Calculated properties

| Compound | Space group | Case | Functional | Result |
|---|---|---|---|---|
| MnCo2Al | P4/mmm | neutral Al vacancy, 32-atom cell | r2SCAN | mean outward displacement of first-shell atoms from the defect site -0.144 angstrom; displacement d_max of the most displaced host atom 0.144 angstrom |
| Pt3Ni4Al7 | P4/mmm | - | MACE-MPA-0 (machine-learned potential) | ΔEf -0.78 eV per atom |